[LDA] Ca2GeSn3O6 (Cm) (remark: doubtful: it includes the strain energy of another functional's geometry): ΔH_mix relative to CaSnO2 (P4mm) and GeSnO2 (P4mm) = -22.08 meV/atom